First-principles data

Task: estimate the r2SCAN+rVV10 result for a Sn atom (in C3H10NOSn; bonded to O, C and N, and to 2 O of the surface) of the adsorbed product of the step O-SnMe(NMe2)2* + H2O → O-SnMe(NMe2)(OH)* + HNMe2 (earlier: SnMe(NMe2)3 binds at O-H and loses NMe2 as HNMe2) on OH-terminated amorphous InGaZnO4 (6.9 OH nm⁻²) (surface coverage 0.86 nm⁻²) (remark: one small patch, and a learned potential made the glass; the surface is metastable, as it has a lower form; the product may have lower forms).
Answer: bond length Sn-O 2.09 Å, bond length Sn-C 2.13 Å, bond length Sn-N 2.19 Å, bond length Sn-O (to the surface) 2.06 Å and height above the adsorbate-free surface's top heavy atom 0.6 Å